Computed values

When WMoPt4 in P4/mmm is calculated with PET-OMAD-S (machine-learned potential), the formation energy is -0.32 eV atom⁻¹.
We ran PBEsol+DMFT on IrCo3 in P-6m2 and found that its largest paramagnetic-state d-shell local moment at long times is 0.807 μ_B, its largest instantaneous d-shell moment m_inst is 1.643 μ_B and its effective mass enhancement is 2.056.
When Y5Ru4Ni in P4/mmm is calculated with r2SCAN, the DOS within ~0.2 eV of EF is 0.490 states/eV per atom.
We ran r2SCAN on a neutral native S interstitial in WTiSn2S8 in C2/m (24-atom simulation cell) (remark: doubtful: the cell's symmetry or starting geometry may have kept it from a lower structure) and found that its max. displacement of host atoms is 0.482 angstrom.
When the (110) surface of Sr2Sn2Bi in Cmmm (8.7 Å film) is calculated with r2SCAN, the surface energy σ is 0.58 J m-2.
When YPtZnAl2 in I4mm is calculated with r2SCAN+SOC, the DOS within ~0.4 eV of EF is 0.463 states/eV per atom.
We ran r2SCAN on the (110) face of MgAg2Zn in Fm-3m (4.5 Å thick) and found that its work function Φ is 3.98 eV.
We ran r2SCAN on a neutral Hg vacancy (next to 1 Se and 3 Te) in Hg2Zn5Se2Te5 in P1 (28-atom cell, from the pure elements) and found that its defect formation enthalpy ΔHf is 1.57 eV.
When the (100) face of HfTiBi in Pnma (10.9 Å thick) is calculated with r2SCAN, the mean nearest-neighbour (NN) spacing is 2.801 angstrom, the extent of the slab's atomic coordinates along the surface normal is 9.370 angstrom and the shortest nearest-neighbor distance is 2.642 angstrom.
We ran optB88-vdW on Pb at the Al position (site 1 of 2) in AgAl4 in I4/m (1 of 32 replaced) and found that its DOS within ~0.4 eV of EF is 0.375 states/eV per atom.
We ran r2SCAN+D3(BJ)+SOC on Sr2AuZn4Ge3 in C222 and found that its DOS within ~0.4 eV of EF is 0.285 states/eV per atom.
When a neutral Nb-on-Mo antisite (site 4 of 4) in NbMo15 in Pm-3m (32-atom cell) is calculated with WC, the DOS within ~0.4 eV of EF is 0.589 states/eV per atom.